Computed values

According to HSE, interstitial H in the near-interface region of the Si₃N₄/GaN(11̄00) system (5.8 Å into the GaN from interface 2, bonded to 1 Ga + 1 N at charge +1, bonded to 3 Ga at charge -1) (remark: one site in one model; this method missed its lab check) has a thermodynamic charge transition level ε(+1/-1) referenced to the GaN valence band maximum of 2.79 eV, an E_CBM(GaN) − ε(+1/-1) of 0.42 eV, a (+1/-1) charge transition level above the VBM of amorphous Si₃N₄ of 1.83 eV and a thermodynamic transition level (+1/-1), energy below the conduction band minimum of amorphous Si₃N₄ of 2.62 eV. At the r²SCAN level, a rhenium-on-titanium substitution in antiferrodistortive strontium titanate (in the q = +3 charge state) (remark: such values missed their lab check) shows an O 1s core-electron binding energy shift ΔCEBE referenced to defect-free bulk (initial-state model, mean of 6 atoms at a distance of 1.9 Å from the defect centre) of 1.22 eV and an O 1s core-electron binding energy shift ΔCEBE referenced to defect-free bulk (initial-state model, mean of 2 atoms at a distance of 4.3 Å from the defect centre) of 0.13 eV. According to DD-PBE0 on HSE06 geometries, B on Ge's site next to S on Ge's site in diamond-cubic Ge (Fd-3m) (at the measured lattice, charge 0, spin 1/2, about Cs symmetry, nucleus: Ge with 4 Ge at 2.44 to 2.45 Å, 3.95 Å from the atom with the most spin) has a site spin magnetisation (Voronoi-cell integration) of 0.037 electrons. According to r²SCAN, an O atom (bonded to 1 In, 1 Ga and 1 Zn; 3.04 Å from the defect) at an O vacancy holding one H (charge -1; as H on metal; the missing O was bonded to 2 In, 1 Ga and 1 Zn; nearest metals In at 1.7 Å, Ga at 2.0 Å, In at 2.4 Å, Zn at 2.7 Å and Zn at 3.4 Å) in low-density amorphous InGaZnO₄ (4.75 g/cm³) (remark: not checked against measurements; a learned potential made the glass; it may ionize in a larger cell; metals trap two of the electrons, and in HSE06 such forms are almost never as stable as charge +1; without the cell's charged background, about 0.2 eV higher per unit of positive charge; with the core hole its sign may differ) has an initial-state O 1s core-level shift (CLS) from the mean O binding energy in the defect-free film of 0.12 eV and an initial-state contribution to the O 1s binding energy shift, referenced to the same atom with no defect present of -0.09 eV. According to r2SCAN+rVV10, Ruddlesden-Popper-type Sr₅Ti₄O₁₃ ((001) film clamped to the lattice of LaNiO3, space group Ccce) (remark: not checked against measurements) has an average distance from Sr to its bonded neighbors of 2.673 angstrom, a smallest nearest-neighbor distance around Sr of 2.497 angstrom, an effective coordination number of Sr of 10.1, a largest deviation of Sr from its ideal lattice site of 0.05 angstrom, an average distance from Ti to its bonded neighbors of 1.935 angstrom and a smallest nearest-neighbor distance around Ti of 1.908 angstrom. At the r2SCAN with HSE06 band edges level, a ruthenium-on-barium substitution in rhombohedral barium titanate (remark: not converged with the cell's size; less sure for a partly filled d or f shell; the carriers may be the host's own; a charge may not be stable; the host's gap is unsure) shows a trap level Et − Ev (-1/-2) of 3.61 eV and a trap depth Ec − Et (-1/-2) of 0.35 eV. At the LAK on r2SCAN geometries level, InSb (F-43m) with Ge on 3.12% of the Sb sites (4.5×10²⁰ cm⁻³) (periodic array of neutral dopants, at the undoped r2SCAN+rVV10 lattice, no spin-orbit coupling) (remark: the same calculation in HSE06 missed its lab check) shows an increase in the optical gap ΔEg,opt of 0.361 eV, a hole conductivity effective mass of 0.381 mₑ and a bare free-carrier plasmon energy of 1.28 eV. According to r2SCAN + one-dimensional multiphonon theory with HSE06 coupling, a pair made of a zinc monovacancy and an indium-on-zinc substitution in zincite (zinc oxide) (total magnetization (μB): 2 for q = +1, 1 for q = 0) (remark: one charge would lose its carrier to a band; depends on the cell's size; from an extrapolated curve; other routes probably dominate; such values missed their lab check badly, and real capture can be far faster) has a direct non-radiative multiphonon capture cross-section for electrons at room temperature, defect initially in charge state +1 of 5.9e-24 cm². According to rev-vdW-DF2, the reaction H2* → 2 H* on Al-terminated γ-TiAl(110) precovered with 11.0 Cl per nm² (slab cell with a surface area of 1.37 nm²) (remark: this method missed its lab check on clean surfaces' barriers; the layer has a lower arrangement that the search missed; the barrier may be too high, as the path starts above the reactants' lowest state; the surface itself rearranges; counts from the reactant's rearranged layer; the top may be too high, as its layer is in a higher form than the reactant's; may include a further rebuilding of the surface; the layer is metastable; the saddle is mainly another motion than the bond's breaking) has an apparent activation barrier, referenced to the gas-phase reactant of 1.54 eV. According to optB88-vdW//rev-vdW-DF2, AlCl3 adsorbed on Al/Ni-terminated NiAl(110) precovered with 3.0 (EtCp) per nm² (1.64 nm² cell) (remark: the same calculation in rev-vdW-DF2 missed its lab check on clean surfaces; the clean surface's cell may differ in width; it binds differently on the clean surface) has a change in E_ads with respect to the pristine surface (positive = less strongly bound) of 0.26 eV. At the LDA on r2SCAN+rVV10 geometries level, a free-standing (001) film of 6 cation layers cut from monoclinic (P21/c) ZrO2 (2×1 cell, bare, doped with 1 Sn for Zr per 54 Å² cell, dopants in the outermost cation layer) (remark: the same calculation in r2SCAN+rVV10 missed its lab check) shows a segregation energy from the film's middle (negative if favorable) of -0.162 eV per Sn. According to HSE06 on r2SCAN+rVV10 geometries, layered hexagonal Al₀.₆₇Sc₀.₃₃N (layers constrained to be planar) co-doped with 8.33% Si on the cation sublattice and 8.33% C on the anion sublattice (no applied stress, one SQS realization with cell contents Al₂₈Sc₁₆Si₄C₄N₄₄) (remark: this method missed its lab check) has a theoretical Eg (counting any defect levels) of 2.28 eV. According to r2SCAN+rVV10, one H2 molecule in vitreous GeSe (energetically preferred site in one glass model, centered 2.91 Å from the nearest atom of the unperturbed network, closest approach H–Se at 2.75 Å, guest at rest) (remark: a learned potential made the glass) has a molecular Bader charge of -0.03 e, a molecular bond length d of 0.749 angstrom, a largest shift in position of a host atom of 0.28 angstrom and a glass strain energy of 0.03 eV. According to r²SCAN, Bi impurity at the Σ9 (221)[11̄0] symmetric tilt grain boundary in body-centered cubic Mo (0.89 nm² per solute atom) (remark: not checked against measurements) has a free-surface segregation energy, ΔE_seg^FS, relative to substitutional solute in bulk Mo, with the solute where cleavage leaves it (negative = segregation favored) of -3.88 eV. According to r2SCAN+rVV10, the ligand transfer F* + BCl3 → Cl* + BFCl2, which hands Cl to a top Li atom (originally bonded to 5 F) on LiF (100) (1.18 nm² slab cell) has a ΔZPE of adsorption before reaction of 0.03 eV and a ZPE(separated products) − ZPE(separated reactants) of 0.02 eV. According to HSE06 ΔSCF on r2SCAN+rVV10 geometries, a Cl atom (bonded to Hf of the surface; accepting an H bond from O; Cl-surface Hf 2.56 Å) of reacted Si2Cl6 (split into Cl4Si2 (on O) and 2 × Cl (on Hf)) on hydroxylated monoclinic HfO2(-111), with 2.3 terminal OH, 2.3 bridging OH and 2.3 H2O per nm² (coverage 0.76 per nm²) (remark: its lab check passed, but had no case like this; other products may be lower) has a Cl 2p3/2 binding energy (referenced to the vacuum level of the adsorbate-free surface, calibrated to one measured line) of 202.61 eV.